Simulation summary

Within DFT-r2SCAN, the Er₅Si₃/Si (100) contact, with interfacial Sr is found to have a specific interface energy γ_i of 0.45 J m⁻². the Pd₂Ge/β-Ga₂O₃ (2̄01) contact was studied in DFT-r2SCAN, where its specific interface energy γ_i equals 1.58 J m⁻². the Ni₂Si/Si (110) contact, with interfacial Er was studied in DFT-r2SCAN, where its specific interface energy γ_i equals 0.64 J m⁻². Within DFT-r2SCAN, Ti on CdTe(110) is found to have a specific interface energy γ_i of -0.15 J m⁻².